DFT results

When ZnCr2O4 in Fd-3m is calculated with PBE, the computed band gap is 1.6 eV.
We ran r2SCAN on In2O3 in Pnma, orthorhombic and found that its magnetic moment is 0.0 μB per atom.